Computed values

When Ta4Nb4HfTiC10 in P2/m is calculated with DFT-PBEsol, the density of electronic states g(E) within roughly 0.4 eV on either side of the Fermi level is 0.305 states/eV per atom and the excess enthalpy over a mechanical mixture of R$\bar{3}$m Ta$_{2}$Nb$_{2}$TiC$_{5}$ and R$\bar{3}$m Ta$_{2}$Nb$_{2}$HfC$_{5}$ is 4.002 meV per atom.

When the monoclinic Hf$_{2}$Ti$_{3}$Ge$_{4}$(010) surface in No. 14 (13.7 Å film) is calculated with HISS, the density of electronic states g(E) within roughly 0.2 eV on either side of the Fermi level is 0.471 states/eV per atom.

We ran DFT-PBEsol on Cs2CaClI3 in Immm and found that its average volume per atom is 44 A^3/atom.

We ran DFT-PBEsol on the (001) surface of TaPt2 in Cmcm (9.5 Å film) and found that its surface energy per unit area is 2.1 J/m².